Crystal  Space group  Method  Formation energy [eV per atom]
Sc₂TaAsN₄  P-6m2, hexagonal  DFT-PBE  -0.97